Simulation summary

wurtzite AlN with Ca on 16.7% of the cation sites and Si on 16.7% of the cation sites, (0001) film at +2% biaxial strain, one quasi-random Al32Ca8Si8N48 cell by r2SCAN+rVV10 (remark: this method missed its lab check) → squared thickness-mode coupling factor k_t² 8.0 %
wurtzite ZnO with Sr on 4.17% of the cation sites, stress-free, one quasi-random Zn46Sr2O48 cell by PBEsol (remark: not checked against measurements) → squared thickness-mode coupling factor k_t² 7.8 %
Y-substituted wurtzite AlN (8.33% of all cation sites) with neighboring c-plane cation layers filled one by one, relaxed lattice, Al44Y4N48 simulation cell by r²SCAN (remark: the same calculation in r2SCAN+rVV10 missed its lab check) → squared thickness-mode coupling factor k_t² 7.3 %
Sc-doped wurtzite GaN with Sc on 8.33% of cation sites, (0001) film, in-plane biaxial strain -2%, a single quasi-random Ga44Sc4N48 configuration by r2SCAN+rVV10 (remark: not checked against measurements) → squared thickness-mode coupling factor k_t² 1.1 %
Mg-doped wurtzite ZnO with Mg on 33.3% of cation sites, (0001) film, in-plane biaxial strain 0%, a single quasi-random Zn32Mg16O48 configuration by LDA (remark: not checked against measurements) → squared thickness-mode coupling factor k_t² 11.9 %
wurtzite Al0.67Sc0.33N with Ga on 8.33% of the cation sites, (0001) film at +1% biaxial strain, one quasi-random Al28Sc16Ga4N48 cell by r²SCAN (remark: the same calculation in r2SCAN+rVV10 missed its lab check) → squared thickness-mode coupling factor k_t² 23.9 %
La-doped wurtzite AlN with La on 8.33% of cation sites, relaxed lattice parameters and positions (zero stress), one Al44La4N48 SQS, no configurational averaging by HSE06 (remark: the same calculation in r2SCAN+rVV10 missed its lab check) → squared thickness-mode coupling factor k_t² 6.5 %
wurtzite GaN co-doped with Zn (8.33% of cation sites) and Zr (8.33% of cation sites), (0001) film, in-plane biaxial strain 0%, a single quasi-random Ga40Zn4Zr4N48 configuration by r2SCAN+rVV10 (remark: not checked against measurements) → squared thickness-mode coupling factor k_t² 3.6 %
wurtzite GaN with Be on 16.7% of the cation sites and Ti on 16.7% of the cation sites, stress-free, one quasi-random Ga32Be8Ti8N48 cell by LDA (remark: not checked against measurements) → squared thickness-mode coupling factor k_t² 4.7 %
wurtzite AlN with Er on 8.33% of the cation sites, stress-free, one quasi-random Al44Er4N48 cell by r²SCAN (remark: the same calculation in r2SCAN+rVV10 missed its lab check) → squared thickness-mode coupling factor k_t² 8.3 %
wurtzite Al0.67Sc0.33N co-doped with Mg (4.17% of cation sites) and Ti (4.17% of cation sites), relaxed lattice parameters and positions (zero stress), one Al28Sc16Ti2Mg2N48 SQS, no configurational averaging by LDA (remark: the same calculation in r2SCAN+rVV10 missed its lab check) → squared thickness-mode coupling factor k_t² 32.2 %
Er-doped wurtzite GaN with Er on 50% of cation sites, relaxed lattice parameters and positions (zero stress), one Ga24Er24N48 SQS, no configurational averaging by PBEsol (remark: not checked against measurements) → squared thickness-mode coupling factor k_t² 20.4 %
Sc-doped wurtzite AlN with Sc on 33.3% of cation sites, (0001) film, in-plane biaxial strain +1%, a single quasi-random Al32Sc16N48 configuration by LDA (remark: the same calculation in r2SCAN+rVV10 missed its lab check) → squared thickness-mode coupling factor k_t² 34.1 %
wurtzite GaN co-doped with Sr (4.17% of cation sites) and Sn (4.17% of cation sites), relaxed lattice parameters and positions (zero stress), one Ga44Sr2Sn2N48 SQS, no configurational averaging by LDA (remark: not checked against measurements) → squared thickness-mode coupling factor k_t² 2.0 %
wurtzite AlN co-doped with Ca (8.33% of cation sites) and Ti (8.33% of cation sites), (0001) film, in-plane biaxial strain +3%, a single quasi-random Al40Ca4Ti4N48 configuration by PBEsol (remark: the same calculation in r2SCAN+rVV10 missed its lab check) → squared thickness-mode coupling factor k_t² 23.8 %
wurtzite AlN co-doped with Be (4.17% of cation sites) and Hf (4.17% of cation sites), relaxed lattice parameters and positions (zero stress), one Al44Be2Hf2N48 SQS, no configurational averaging by LDA (remark: the same calculation in r2SCAN+rVV10 missed its lab check) → squared thickness-mode coupling factor k_t² 9.4 %
wurtzite GaN co-doped with Ca (4.17% of cation sites) and Si (4.17% of cation sites), relaxed lattice parameters and positions (zero stress), one Ga44Ca2Si2N48 SQS, no configurational averaging by r²SCAN (remark: not checked against measurements) → squared thickness-mode coupling factor k_t² 1.6 %
wurtzite GaN co-doped with Zn (25% of cation sites) and Ti (25% of cation sites), relaxed lattice parameters and positions (zero stress), one Ga24Zn12Ti12N48 SQS, no configurational averaging by r²SCAN (remark: not checked against measurements) → squared thickness-mode coupling factor k_t² 2.5 %
wurtzite Al0.67Sc0.33N with Ga on 25% of the cation sites, stress-free, one quasi-random Al20Sc16Ga12N48 cell by HSE06 (remark: the same calculation in r2SCAN+rVV10 missed its lab check) → squared thickness-mode coupling factor k_t² 15.8 %
wurtzite AlN with Mg on 4.17% of the cation sites and Hf on 4.17% of the cation sites, stress-free, one quasi-random Al44Mg2Hf2N48 cell by r²SCAN (remark: the same calculation in r2SCAN+rVV10 missed its lab check) → squared thickness-mode coupling factor k_t² 8.4 %
wurtzite AlN with La on 8.33% of the cation sites, (0001) film at +2% biaxial strain, one quasi-random Al44La4N48 cell by r2SCAN+rVV10 (remark: this method missed its lab check) → squared thickness-mode coupling factor k_t² 10.8 %
wurtzite AlN doped with Zr (6.25% of cation sites), charge-compensated by cation vacancies (2.08% of cation sites), (0001) film, in-plane biaxial strain +2%, a single quasi-random Al44Zr3N48 configuration by r²SCAN (remark: the same calculation in r2SCAN+rVV10 missed its lab check) → squared thickness-mode coupling factor k_t² 16.9 %
B-doped wurtzite AlN with B on 8.33% of cation sites, (0001) film, in-plane biaxial strain 0%, a single quasi-random Al44B4N48 configuration by LDA (remark: the same calculation in r2SCAN+rVV10 missed its lab check) → squared thickness-mode coupling factor k_t² 6.9 %
wurtzite GaN co-doped with Zn (8.33% of cation sites) and Si (8.33% of cation sites), (0001) film, in-plane biaxial strain -2%, a single quasi-random Ga40Zn4Si4N48 configuration by PBEsol (remark: not checked against measurements) → squared thickness-mode coupling factor k_t² 0.6 %
wurtzite AlN co-doped with Zn (4.17% of cation sites) and Ge (4.17% of cation sites), relaxed lattice parameters and positions (zero stress), one Al44Zn2Ge2N48 SQS, no configurational averaging by PBEsol (remark: the same calculation in r2SCAN+rVV10 missed its lab check) → squared thickness-mode coupling factor k_t² 6.7 %
Mg,O-codoped wurtzite GaN with 4.17% of the cation sites occupied by Mg and 4.17% of the anion sites by O, relaxed lattice parameters and positions (zero stress), one Ga46Mg2N46O2 SQS, no configurational averaging by LDA (remark: not checked against measurements) → squared thickness-mode coupling factor k_t² 2.0 %
Sc-doped wurtzite GaN with Sc on 25% of cation sites, relaxed lattice parameters and positions (zero stress), one Ga36Sc12N48 SQS, no configurational averaging by r²SCAN (remark: not checked against measurements) → squared thickness-mode coupling factor k_t² 6.4 %
wurtzite GaN with Li on 2.08% of the cation sites and Ti on 4.17% of the cation sites, stress-free, one quasi-random Ga45Ti2LiN48 cell by HSE06 (remark: not checked against measurements) → squared thickness-mode coupling factor k_t² 1.7 %
wurtzite GaN with P on 4.17% of the anion sites, stress-free, Ga48P2N46 cell by r²SCAN (remark: not checked against measurements) → squared thickness-mode coupling factor k_t² 1.2 %
wurtzite Al0.83Sc0.17N with Lu on 4.17% of the cation sites, stress-free, one quasi-random Al38Sc8Lu2N48 cell by HSE06 (remark: the same calculation in r2SCAN+rVV10 missed its lab check) → squared thickness-mode coupling factor k_t² 13.1 %
Lu-doped wurtzite GaN with Lu on 4.17% of cation sites, relaxed lattice parameters and positions (zero stress), one Ga46Lu2N48 SQS, no configurational averaging by PBEsol (remark: not checked against measurements) → squared thickness-mode coupling factor k_t² 1.9 %
wurtzite AlN with Zn on 8.33% of the cation sites and Si on 8.33% of the cation sites, (0001) film at +2% biaxial strain, one quasi-random Al40Zn4Si4N48 cell by LDA (remark: the same calculation in r2SCAN+rVV10 missed its lab check) → squared thickness-mode coupling factor k_t² 12.0 %